We ran LDA on an atomically thin sheet of Ga2BiSb3Te9 (lattice fixed to that of InGa2Sb3Te9) (remark: doubtful) and found that its ionization potential is 5.12 eV.
When vacancy-ordered double perovskite Rb2SnBr6 (Fm-3m) is calculated with LAK, the volume is 34.1 Å³ per atom.
When Ca2FeNiO6 (P4/mmm, no. 123) is calculated with PBEsol, the density of states within about 0.2 eV of the Fermi level is 0.493 states/eV per atom, the spin polarisation near the Fermi level is -34.82 % and the largest spin moment on one atom is 2.518 μB.
When In4Ga2P3Sb3 (Cm, no. 8) is calculated with MACE-MPA-0+D3(BJ) (machine-learned potential), the elastic Debye temperature is 231.8 K.
When CrMoC2 (R-3m, no. 166) (biaxial ε_∥ = -2%, (0001) plane) is calculated with rSCAN, the density of states within about 0.2 eV of the Fermi level is 0.454 states/eV per atom, the mean Fermi velocity is 3.607 10⁵ m/s, the spin polarisation near the Fermi level is 31.67 %, the largest spin moment on one atom is 2.280 μB, the energy relative to the unstrained cell is 12.70 meV/atom and the mean in-plane stress, positive in tension is -10.61 GPa.
We ran GW (G₀W₀@PBE) on zinc-blende SiGe (F-43m) and found that its computed smallest direct gap is 2.537 eV.
When Ga2NP (P3m1, no. 156) is calculated with revPBE+D3(BJ), the energy of formation is -0.16 eV per atom.
We ran PBE0@PBE on ordered In0.5Ga0.5AlSe3 (Pm, no. 6) (sheared by +3% between the [001] and [010] axes) and found that its computed smallest direct gap is 2.451 eV.
When Hf3SnO8 (P-43m, no. 215) (P = 10 GPa) is calculated with HSE06@PBE, the computed band gap is 6.01 eV.
When Ga3N2P (P3m1, no. 156) (-3% biaxial (0001) strain at constant perpendicular cell length) is calculated with PBEsol, the mean distance to the nearest neighbour is 2.007 Å, the shortest distance from N to its first shell of neighbours is 1.923 Å and the longest distance from N to its first shell of neighbours is 1.984 Å.
When ordered AlAs0.25P0.75 (P-43m, no. 215) is calculated with PBE, the lowest optical phonon at the zone centre (negative if imaginary) is 120.8 cm⁻¹.
When Sn4S5Se2Te (Cm) is calculated with PBEsol, the energy of formation is -0.35 eV per atom.
When BaAg2TiSe4 (I222, no. 23) is calculated with PBEsol, the lattice constant a is 6.614 Å, the lattice constant b is 7.489 Å, the lattice constant c is 8.386 Å, the density is 5.731 g/cm³, the mean distance to the nearest neighbour is 2.554 Å and the shortest distance from Se to its first shell of neighbours is 2.400 Å.
We ran PBE+D3(BJ) on ScB2As3 (P-3m1, no. 164) and found that its energy of formation is 0.10 eV per atom.
We ran PBEsol on InGa2Al3N6 (P3m1, no. 156) and found that its volume is 11.6 Å³ per atom.
We ran vdW-DF-cx on VPtS2Se2 (P-3m1) (-1.6% biaxial strain in the (0001) plane) and found that its net moment is 0.18 μB per atom.